Simulation summary

hybrid DFT (HSE06) predicts that Al$_4$Zr$_2$TiO$_{12}$ (R$\bar{3}$, #148) has an alloy formation enthalpy from the R$\bar{3}$ parent compounds Al$_4$Ti$_3$O$_{12}$ and Al$_4$Zr$_3$O$_{12}$ of 36.09 meV per atom.